Calculated properties

OsGa2 [I4/mmm], on the lattice of OsAl2 by PBEsol → calculated energy gap 0.00 eV
La2RuC [Immm] by r2SCAN → calculated energy gap 0.00 eV
CdMgTe2 [Pmm2] by r²SCAN+rVV10 → calculated Eg (direct) 1.964 eV
KAg3TiSe4 [P-43m] by r²SCAN+D3(BJ)-ATM → volume 28.5 Å³ per atom
ZnSiN2 [R3m], biaxially strained by -1.5% in the (10-10) plane by r²SCAN+D3(BJ) → E_strained − E_unstrained 5.991 meV atom⁻¹, mean in-plane stress σ∥ (positive = tensile) -6.154 GPa
RbLuRuH6 [F-43m] by PET-OMAD-S (machine-learned potential) → formation energy -0.22 eV atom⁻¹
SrPd2SiP [I4mm] by r2SCAN (remark: without LO-TO splitting) → highest Γ-point phonon frequency 351 cm^-1
CSi3 [P-6m2] by HSE06 (remark: without LO-TO splitting) → highest Γ-point phonon frequency 791 cm^-1
Sr2Ru4Ge2AsP [Amm2], +2% (100) biaxial strain, out-of-plane dimension fixed by PBEsol → E_strained − E_unstrained 9.698 meV atom⁻¹, mean in-plane stress σ∥ (positive = tensile) 4.030 GPa
zinc-blende SiGe [F-43m], +2.4% biaxial strain in the (110) plane by HSE06 → volume 22.2 Å³ per atom
BaCa3Se4 [Cmmm] by DSH → calculated energy gap 3.49 eV
Ga2SiSe [I-42d] by PBEsol+D3 → formation energy -0.25 eV atom⁻¹
Mg2Cd2Hg2TeS5 [C2], +1.5% strain applied along the [010] axis by MACE-MPA-0 (machine-learned potential) → E_strained − E_unstrained 0.380 meV atom⁻¹, uniaxial normal stress (compression negative) 0.302 GPa
Cd2HgZn3Se6 [P3m1] by PET-OMat-S (machine-learned potential) → lowest zone-center optical phonon frequency (negative if imaginary) 21.27 cm^-1, κl,avg (300 K) 2.029 W/(m·K), κL perpendicular to c at 300 K 2.359 W/(m·K), c-axis component of the lattice thermal conductivity tensor at 300 K 1.369 W/(m·K), orientation-averaged phonon thermal conductivity at 300 K for isotopically pure material 2.065 W/(m·K)
Zr2VZn [P4/mmm] by MACE-MPA-0 (machine-learned potential) → polycrystalline shear modulus in the Voigt-Reuss-Hill approximation 33.70 GPa, modulus of elasticity (Hill average) 89.39 GPa, elastic stiffness coefficient c11 132.5 GPa, elastic stiffness coefficient c12 68.69 GPa, elastic stiffness coefficient c13 65.38 GPa, elastic stiffness coefficient c33 111.6 GPa
ZnHgS2 [Pmn21], +1.5% (001) biaxial strain, out-of-plane dimension fixed by M06-2X → calculated energy gap 3.84 eV
Ge6S5Se [C2/m] by r²SCAN+SOC → volume 20.2 Å³ per atom
Al3B2P4Sb [R3m] by r2SCAN → volume 18.3 Å³ per atom
HgZnSe2 [Pmc21] by LDA → formation energy -0.43 eV atom⁻¹
Hg3Zn4Se7 [I-4m2] by TASK → effective mass of electrons 0.10 m_0
Ag2HgGeS3Se [Cm] by HSE12s (remark: without LO-TO splitting) → highest Γ-point phonon frequency 383 cm^-1
NiAs-type BaO [P63/mmc], +2.4% uniaxial strain along [1-100], other dimensions held by B3LYP → lowest zone-center optical phonon frequency (negative if imaginary) 69.66 cm^-1
In7P2As3Sb2 [R3m] by r2SCAN → volume 29.5 Å³ per atom
Sr3VAsO8 [R3m] by PBE0 (remark: doubtful: it includes the strain energy of another functional's geometry) → ΔE_mix vs. R-3m Sr3V2O8 and R-3m Sr3As2O8 -0.269 meV atom⁻¹